YPdZn (Pnma) by r²SCAN => hyperbolic spectral bandwidth Δ(ħω) 0.00 eV, avg. Im ε_inter for λ from 800 to 2500 nm 41
LiScCr2O8 (I-4m2) by r²SCAN => mean Li Bader volume 3.4 Å3, mean Sc Bader volume 8.4 Å3, mean Cr Bader volume 6.9 Å3, mean O Bader volume 14.1 Å3
Sr5GaSi2 (I4/mcm) by r²SCAN => E_form -0.4 eV per atom
La7Ru2Ge2 (Imm2) by r²SCAN => reflectance at 450 nm 54 %, reflectance at 550 nm 56 %, reflectance at 633 nm 57 %, reflectance at 650 nm 57 %